Simulation summary

[hybrid DFT (HSE06)] Pd2ZnIn2, (100)-oriented film, about 10 Å thick (on the ordered crystal's own axes), with Tl for the outermost In: computed energy gap = 0.0 eV
[DFT (PBEsol)] LaLu3Te2SeS (space group Pm): longitudinal wave speed cL in a polycrystal = 3.788 km/s, transverse sound velocity vt of the polycrystalline aggregate = 2.007 km/s, θD from elastic constants = 229.6 K
[HSEsol] Np2Ni2In(100) surface (space group P4/mbm), 3.5 Å film (remark: not the ground state): work function Φ = 2.7 eV
[r2SCAN+D3(BJ)-ATM] YScCS (space group R3m), (11-20) surface, 5.3 Å film: computed smallest valence-to-conduction band gap at the same k-point = 0.532 eV
[SG4] ZrIr5P (space group P4/mmm), Hf_{Zr} center, 1 in 4 (remark: doubtful: it includes the strain energy of another functional's geometry): ΔE_sub = -0.2 eV
[MACE-MPA-0 (machine-learned potential)] Y2LuAlN (space group P4/mmm): V/N = 21 Å³/atom
[vdW-DF-cx] Mn2Cr3FeO8 (space group R-3m), Fe_{Mn}⁰ center, 28-atom cell, from the pure elements (remark: doubtful: it includes the strain energy of another functional's geometry): energy of formation = 0.8 eV
[AM05] TaWGe (space group P-62m): computed energy gap = 0.0 eV